Simulation summary

When orthorhombic NiGe [Pnma] (-0.8% biaxial strain in the (010) plane) is calculated with r2SCAN, the lowest optical phonon at the zone centre (negative if imaginary) is 103.2 cm⁻¹.
We ran WC on lanthanum monoxide [Fm-3m, No. 225] and found that its volume is 16.7 Å³/atom.
We ran LDA on PbCdSn2Se4 [Pmmm, No. 47] and found that its theoretical band gap is 0.00 eV.
When NaCd2InBr6 [R3, No. 146] is calculated with r2SCAN+rVV10, the hole mass (harmonic mean over directions) is 2.015 m_e.
When In6N5P [P31m, No. 157] is calculated with PET-MAD-S 1.6+D3(BJ) (machine-learned potential), the lowest optical phonon at the zone centre (negative if imaginary) is 77.67 cm⁻¹.
When Cs3GaF6 [P-1, No. 2] is calculated with PBEsol, the theoretical band gap is 5.99 eV.
We ran PBEsol on Rb2TlInO4 [P2/m, No. 10] ((010) in-plane biaxial strain of +1%) and found that its lowest optical phonon at the zone centre (negative if imaginary) is 69.61 cm⁻¹, its mean electronic relative permittivity is 4.676 and its long-wavelength refractive index (mean over directions) is 2.163.
When CaV2O6 [C2/m] is calculated with PBEsol, the volume is 14.9 Å³/atom.